Simulation summary

According to RPBE//rev-vdW-DF2, *MoCl$_{4}$ → *MoCl$_{3}$ + *Cl on Mo(110) predosed with hydrogen to 5.3 atoms nm⁻² (supercell area of 1.12 nm²) (remark: it may split as it lands; the barrier may be too low, as DFT didn't follow the whole path) has an energy barrier for the surface reaction from the adsorbed initial state of 0.33 eV.